Calculated properties

a-InGaZnO$_4$ (cooling rate 270 K/ps), O atom (bonded to 1 In, 1 Ga and 1 Zn; 2.58 Å from the defect) at interstitial H (charge -1; as H on metal; nearest metals Zn at 1.6 Å, In at 1.8 Å, Zn at 3.0 Å, Ga at 3.2 Å and In at 3.3 Å) by r2SCAN (remark: such values missed their lab check; a learned potential made the glass; usually not the lowest form at this charge; includes a lasting rearrangement of the glass) -> quadrupole coupling C_Q of ¹⁷O 5.45 MHz, field-gradient asymmetry η 0.15
amorphous indium gallium zinc oxide with an atomic ratio of In:Ga:Zn = 3:1:1, O atom (bonded to 3 In and 1 Zn at 2.00 to 2.29 Å), defect-free, quenched sample 2 by HSE06 on r²SCAN geometries (remark: such values missed their lab check; a learned potential made the glass) -> quadrupole coupling C_Q of ¹⁷O -2.25 MHz
amorphous indium gallium zinc oxide with an atomic ratio of In:Ga:Zn = 2:1:2, O atom (bonded to 1 In and 2 Zn; 3.18 Å from the defect) at an O vacancy (charge 0; the missing O was bonded to 2 In and 2 Zn; nearest metals Zn at 1.8 Å, In at 1.9 Å, Zn at 2.2 Å, In at 2.5 Å and In at 2.9 Å) by HSE06 on r²SCAN geometries (remark: such values missed their lab check; a learned potential made the glass; it may ionize in a larger cell) -> quadrupole coupling C_Q of ¹⁷O 2.61 MHz
amorphous indium gallium zinc oxide with an atomic ratio of In:Ga:Zn = 3:1:2, O atom (bonded to 2 Ga and 2 Zn; 3.14 Å from the defect) at an O vacancy holding two H (charge +2; as one H on metal and a hydroxyl; the missing O was bonded to 2 In and 1 Ga; nearest metals In at 2.1 Å, In at 2.4 Å, Ga at 2.4 Å, Ga at 3.2 Å and Zn at 3.5 Å) by r2SCAN (remark: such values missed their lab check; a learned potential made the glass) -> quadrupole coupling C_Q of ¹⁷O -3.07 MHz, field-gradient asymmetry η 0.59